Simulation summary

Calculations on a neutral Si vacancy (next to 5 Fe, 2 Ir and 6 Si) in Fe3IrSi4 [R3] (32-atom cell, from the pure elements) with r2SCAN (remark: doubtful: it includes the strain energy of another functional's geometry) yield a formation energy of 1.86 eV.
Calculations on monoclinic Ag8In2Sn(001) [No. 12] (12.7 Å thick film) with PBEsol yield a surface energy σ of 1.01 J/m².